{"formula": "monoclinic ordered Ga0.125Al0.875N", "sg": "Cm, No. 8", "case": "platinum substitutional on aluminum, an ordered alloy, on the 2a site with 4 N neighbours at a mean 1.90 Å", "xc": "DD-RSH-CAM", "distance from the Pt atom to its nearest neighbour, N (charge 0) [Å]": 2.09, "displacement of the Pt atom from the lattice site (charge 0) [Å]": 0.03, "distance from the Pt atom to its nearest neighbour, N (charge -1) [Å]": 2.13, "displacement of the Pt atom from the lattice site (charge -1) [Å]": 0.24, "distance from the Pt atom to its nearest neighbour, N (charge -2) [Å]": 2.11, "displacement of the Pt atom from the lattice site (charge -2) [Å]": 0.41}
{"formula": "α-Si3N4", "case": "platinum interstitial", "xc": "DFT-r2SCAN", "distance from the Pt atom to its nearest neighbour, N (charge +2) [Å]": 2.14, "distance from the Pt atom to its nearest neighbour, N (charge +1) [Å]": 2.18, "distance from the Pt atom to its nearest neighbour, N (charge 0) [Å]": 2.15, "distance from the Pt atom to its nearest neighbour, N (charge -1) [Å]": 2.31, "distance from the Pt atom to its nearest neighbour, Si (charge -2) [Å]": 2.35, "distance from the Pt atom to its nearest neighbour, Si (charge -4) [Å]": 2.36}